Calculations on a neutral Zn monovacancy (VZn) (site 1 of 2) in MgBeZn2S4 in R3m (32 atoms per supercell, pure elements as reference) with optB88-vdW (remark: doubtful: it includes the strain energy of another functional's geometry) yield a formation energy of 3.87 eV.
Calculations on a neutral S monovacancy (VS) in MnS in R-3m (manganese-rich, 28 atoms/cell) with r²SCAN+rVV10 (remark: doubtful: it includes the strain energy of another functional's geometry) yield a formation energy of 1.93 eV.
Calculations on a neutral Al interstitial in SrAl2Si2 in P-3m1 (30-atom cell, from the pure elements) with PBEsol yield a formation energy of 0.77 eV.
With MACE-MPA-0 (machine-learned potential), we obtain for a neutral Si monovacancy (VSi) (site 2 of 2) in ordered Sn0.1Si0.4Ge0.5 in Cm (30 atoms per supercell, pure elements as reference) a formation energy of 1.86 eV.
Calculations on a neutral Ta monovacancy (VTa) (next to 6 Se) in ordered TaSe1.5S0.5 in P3m1 (24 atoms per supercell, pure elements as reference) with PET-OMAD-S (machine-learned potential) (remark: doubtful: it includes the strain energy of another functional's geometry) yield a formation energy of 3.47 eV.
With r2SCAN, we obtain for a neutral O monovacancy (VO) (next to 1 Sn) in K2SnO3 in Pnma (24 atoms per supercell, pure elements as reference) (remark: doubtful: it includes the strain energy of another functional's geometry) a formation energy of 3.01 eV.
Calculations on a neutral Ti-on-Zr antisite in ZrTiC2 in R-3m (28-atom cell, from the pure elements) with PET-OMAD-S (machine-learned potential) yield a formation energy of 0.14 eV.
Calculations on a neutral Ru-on-Ni antisite (RuNi) in RuNiSi2 in Pmn21 (32 atoms per supercell, pure elements as reference) with MS2 (remark: doubtful: it includes the strain energy of another functional's geometry) yield a formation energy of 0.28 eV.